DFT results

Task: estimate the r2SCAN with spin–orbit coupling result for conduction-band electrons in hexagonal Li₂O₂ (P6̄m2).
Answer: S at carrier concentration 1e+18 cm⁻³ and T = 600 K -663 μV K⁻¹, S at carrier concentration 1e+19 cm⁻³ and T = 600 K -465 μV K⁻¹, S at carrier concentration 1e+20 cm⁻³ and T = 600 K -273 μV K⁻¹ and S at carrier concentration 1e+21 cm⁻³ and T = 600 K -119 μV K⁻¹

Task: estimate the HSE06 with spin–orbit coupling result for p-type transport in monoclinic Ag₆Te₂Se (C2/m).
Answer: S at carrier concentration 1e+18 cm⁻³ and T = 600 K -47 μV K⁻¹, S at carrier concentration 1e+19 cm⁻³ and T = 600 K 119 μV K⁻¹, S at carrier concentration 1e+20 cm⁻³ and T = 600 K 149 μV K⁻¹ and S at carrier concentration 1e+21 cm⁻³ and T = 600 K 59 μV K⁻¹

Q: What does HSE06 with spin–orbit coupling give for electrons in ZnIn2Se3S (P1)?
A: The S at carrier concentration 1e+18 cm⁻³ and T = 600 K is -359 μV K⁻¹, the S at carrier concentration 1e+19 cm⁻³ and T = 600 K is -175 μV K⁻¹ and the S at carrier concentration 1e+20 cm⁻³ and T = 600 K is -55 μV K⁻¹.

Task: estimate the HSE06 with spin–orbit coupling result for p-type transport in hexagonal BeLiSb (P6₃mc).
Answer: S at carrier concentration 1e+18 cm⁻³ and T = 600 K 476 μV K⁻¹, S at carrier concentration 1e+19 cm⁻³ and T = 600 K 285 μV K⁻¹ and S at carrier concentration 1e+20 cm⁻³ and T = 600 K 125 μV K⁻¹

Q: What does r2SCAN with spin–orbit coupling give for p-type transport in orthorhombic V₃BiO₉ (C222₁)?
A: The S at carrier concentration 1e+18 cm⁻³ and T = 600 K is 770 μV K⁻¹, the S at carrier concentration 1e+19 cm⁻³ and T = 600 K is 572 μV K⁻¹, the S at carrier concentration 1e+20 cm⁻³ and T = 600 K is 373 μV K⁻¹ and the S at carrier concentration 1e+21 cm⁻³ and T = 600 K is 173 μV K⁻¹.

Task: estimate the r2SCAN with spin–orbit coupling result for conduction-band electrons in orthorhombic ReLa₃O₈ (Cmcm).
Answer: S at carrier concentration 1e+18 cm⁻³ and T = 600 K -732 μV K⁻¹, S at carrier concentration 1e+19 cm⁻³ and T = 600 K -534 μV K⁻¹, S at carrier concentration 1e+20 cm⁻³ and T = 600 K -335 μV K⁻¹ and S at carrier concentration 1e+21 cm⁻³ and T = 600 K -139 μV K⁻¹

Q: What does r2SCAN with spin–orbit coupling give for p-type transport in triclinic Sn₂GeF₆ (P1̄)?
A: The S at carrier concentration 1e+18 cm⁻³ and T = 600 K is 712 μV K⁻¹, the S at carrier concentration 1e+19 cm⁻³ and T = 600 K is 513 μV K⁻¹, the S at carrier concentration 1e+20 cm⁻³ and T = 600 K is 315 μV K⁻¹ and the S at carrier concentration 1e+21 cm⁻³ and T = 600 K is 122 μV K⁻¹.

Q: What does HSE06 with spin–orbit coupling give for p-type transport in monoclinic AuLa₂P₂O (C2/m)?
A: The S at carrier concentration 1e+18 cm⁻³ and T = 600 K is -29 μV K⁻¹, the S at carrier concentration 1e+19 cm⁻³ and T = 600 K is 104 μV K⁻¹ and the S at carrier concentration 1e+20 cm⁻³ and T = 600 K is 141 μV K⁻¹.

Task: estimate the r2SCAN with spin–orbit coupling result for conduction-band electrons in monoclinic ScBiCa₂O₆ (P2₁/c).
Answer: S at carrier concentration 1e+18 cm⁻³ and T = 600 K -599 μV K⁻¹, S at carrier concentration 1e+19 cm⁻³ and T = 600 K -404 μV K⁻¹, S at carrier concentration 1e+20 cm⁻³ and T = 600 K -226 μV K⁻¹ and S at carrier concentration 1e+21 cm⁻³ and T = 600 K -100 μV K⁻¹

Task: estimate the HSE06 with spin–orbit coupling result for holes in CdZn4Te4S (Imm2).
Answer: S at carrier concentration 1e+18 cm⁻³ and T = 600 K 525 μV K⁻¹, S at carrier concentration 1e+19 cm⁻³ and T = 600 K 331 μV K⁻¹, S at carrier concentration 1e+20 cm⁻³ and T = 600 K 159 μV K⁻¹ and S at carrier concentration 1e+21 cm⁻³ and T = 600 K 54 μV K⁻¹

Q: What does HSE06 with spin–orbit coupling give for p-type transport in cubic MgY₂Se₄ (Fd3̄m)?
A: The S at carrier concentration 1e+18 cm⁻³ and T = 600 K is 619 μV K⁻¹, the S at carrier concentration 1e+19 cm⁻³ and T = 600 K is 421 μV K⁻¹, the S at carrier concentration 1e+20 cm⁻³ and T = 600 K is 230 μV K⁻¹ and the S at carrier concentration 1e+21 cm⁻³ and T = 600 K is 80 μV K⁻¹.

Q: What does HSE06 with spin–orbit coupling give for p-type transport in rhombohedral Be₂PbK₂F₈ (R3̄m)?
A: The S at carrier concentration 1e+18 cm⁻³ and T = 600 K is 816 μV K⁻¹, the S at carrier concentration 1e+19 cm⁻³ and T = 600 K is 618 μV K⁻¹, the S at carrier concentration 1e+20 cm⁻³ and T = 600 K is 419 μV K⁻¹ and the S at carrier concentration 1e+21 cm⁻³ and T = 600 K is 217 μV K⁻¹.